Simulation summary

At the PBE0-D3(BJ) level, the gas-phase reaction Hf(NMe2)(OMe)3 → Hf(NMe2)(OMe)2 + OMe shows a Hf-O bond distance to the departing ligand in the reactant complex of 1.921 Å, a total Wiberg-Mayer bond order to the leaving ligand of 0.95, a relaxed force constant of the cleaved bond, before cleavage of 385 N/m, a net charge on the dissociating ligand in the undissociated reactant from Bader analysis of -0.68 e and a vertical bond dissociation energy, electronic energy only of 504 kJ/mol.
According to PBE0-D3(BJ), the gas-phase reaction Hf(OMe)3(OEt) → Hf(OMe)2(OEt) + OMe has a Hf-O bond distance to the departing ligand in the reactant complex of 1.916 Å, a total Wiberg-Mayer bond order to the leaving ligand of 0.96, a relaxed force constant of the cleaved bond, before cleavage of 406 N/m, a net charge on the dissociating ligand in the undissociated reactant from Bader analysis of -0.67 e and a vertical bond dissociation energy, electronic energy only of 504 kJ/mol.
According to PBE0-D3(BJ), the gas-phase reaction Hf(OMe)4(OH2) → Hf(OMe)4 + H2O has a Hf-O bond distance to the departing ligand in the reactant complex of 2.408 Å, a total Wiberg-Mayer bond order to the leaving ligand of 0.24, a relaxed force constant of the cleaved bond, before cleavage of 52 N/m, a net charge on the dissociating ligand in the undissociated reactant from Bader analysis of 0.03 e and a vertical bond dissociation energy, electronic energy only of 78 kJ/mol.